Simulation summary

- Ca-Al compound Ca2Al3 (space group #43), (100) face, 10.1 Å slab: DFT-LDA work function 3.29 eV
- Ba2AuSb (barium gold antimonide) (space group #123): r2SCAN meta-GGA mean density of states in a window of roughly ±0.4 eV centred on EF 0.321 states/eV per atom
- (100)-oriented Fr4OCl2 surface (space group #139), 8.7 Å slab: HSE06 hybrid DFT γ_surf 0.10 J m⁻²
- Ba2Pd4SnSb3 (space group P-4m2), neutral Ba vacancy, 30-atom cell: r2SCAN meta-GGA mean density of states in a window of roughly ±0.4 eV centred on EF 0.516 states/eV per atom